Simulation summary

bixbyite indium sesquioxide in #206, Ga_In-O_i associate, q = +1, point group C1
functional: RPBE at r2SCAN's lattice
O–O bond length at the defect: 1.378 Å

amorphous Si2N2O with 1.7 NH2, 3.4 OH and 3.4 NH per nm², O atom (in O2; bonded to O; accepting an H bond from N) of reacted O3 (split into O2 (on Si) and H2NO (with NH2 from the slab, with no bond to the surface)), coverage 0.85 per nm²
functional: r2SCAN+rVV10
remark: one small patch, and a learned potential made the glass; the surface is metastable, as it has a lower form; other products may be lower
length of the O–O bond: 1.40 Å
H···A distance as acceptor A in N–H···A: 2.17 Å
height z (z = 0 at the top heavy atom of the adsorbate-free surface): 0.2 Å